Calculated properties

Within TASK, interstitial O near the interfaces of SiO2 on 4H-SiC(0001) and (000-1) (2.2 Å into the 4H-SiC from interface 2, the C face, (000-1), of 4H-SiC against SiO2, bonded to 3 Si at charge +2, bonded to 1 C + 2 Si at charge -2) (remark: one site in one model; involves a charge that breaks a bond of the interface's own; the same calculation in HSE06 missed its lab check) is found to have an effective correlation energy U (charge -1) of 0.19 eV.